isolated Ag adatom on W(110) under 1.5% biaxial tensile strain
functional: r²SCAN+rVV10
distance to the nearest W atom (at its lowest site): 2.72 Å
height above the clean surface's outermost atom (at its lowest site): 2.15 Å
Bader charge (at its lowest site): -0.21 e
magnitude of its Hirshfeld spin moment (at its lowest site): 0.00 μB

bare NiSi (010) substrate (Pnma axes, b < a, c), surface Ni atom (bonded to 6 Si, and to W of the adsorbate; 1.3 Å below the adsorbate-free surface's top heavy atom) beside intact adsorbed WCl5, adsorbed at an areal density of 0.89/nm²
functional: PBEsol ΔSCF on r²SCAN+rVV10 geometries
remark: its lab check passed, but had no case like this; the thin slab distorts; the surface is metastable, as it has a lower form; at best metastable, as a reacted form is lower
core-level Ni 2p3/2 binding-energy shift (relative to the substrate's own line): -0.40 eV

bare Rh(111), ordered monolayer of the carboxylic acid C8H8O2 (R-COOH → RCOO* + ½ H2, R = benzyl), 3.22 molecules per nm², 1 per cell
functional: rev-vdW-DF2
remark: this kind of calculation missed its lab check; such changes were mostly too negative
change in work function on coating: -1.20 eV

Nb5B6 [Cmmm], with the a axis shorter than b
functional: PBEsol + Boltzmann transport
remark: the same calculation in r2SCAN missed its lab check
phonon-limited resistivity at 295 K (along a): 9.93 μΩ cm
phonon-limited resistivity at 295 K (along b): 11.1 μΩ cm
phonon-limited resistivity at 295 K (along c): 12.5 μΩ cm
phonon-limited resistivity at 295 K (averaged over directions): 11.1 μΩ cm

Ag-containing (213̄1) twin boundary (TB) in HCP Ru, number of solute atoms per unit GB area = 1.07 nm⁻²
functional: GGA-PBEsol
remark: the same calculation in r2SCAN missed its lab check
segregation energy from its most stable site in bulk Ru (negative if bound) (most stable site): -0.90 eV

Si-I, defect pair of an Ag substitutional and a H interstitial defect, charge 0, spin 1, about C3v symmetry, nucleus: Si with 3 Si at 2.32 to 2.33 Å and 1 Ag at 2.44 Å, with the most spin, mean of 3 alike
functional: HSE06
remark: not fully relaxed; the isotropic part lacks core polarization
principal ²⁹Si hyperfine value (smallest in size): -25.0 MHz
principal ²⁹Si hyperfine value (middle in size): -25.4 MHz
principal ²⁹Si hyperfine value (largest in size): -82.1 MHz

bare m-HfO₂(1̄11) surface, C atom (bonded to 3 H and Al; C-Al 1.96 Å) of intact adsorbed AlMe3, adsorbed at an areal density of 0.76/nm²
functional: HSE06 ΔSCF on r²SCAN+rVV10 geometries
remark: its lab check passed, but had no case like this
core-level C 1s binding energy (from the vacuum level of the adsorbate-free surface, calibrated to one measured line): 288.03 eV

4H-SiC [P63mc], Mg on Si's site next to Si on C's site, on the hexagonal site of Si and the quasi-cubic site of C, net spin 2 μB at charge +2 and 1 μB at charge +1, in a metastable form at charge +2
functional: HSE06
remark: it has rearranged away from the named sites; one charge is never the lowest (negative U); such values missed their lab check
relaxation energy (charge +2, from the geometry of charge +1): 0.60 eV
Huang Rhys factor (charge +2, from the geometry of charge +1): 17
effective phonon energy (charge +2, along the +2/+1 configuration coordinate): 31 meV
relaxation energy (charge +1, from the geometry of charge +2): 0.73 eV
Huang Rhys factor (charge +1, from the geometry of charge +2): 19
effective phonon energy (charge +1, along the +2/+1 configuration coordinate): 35 meV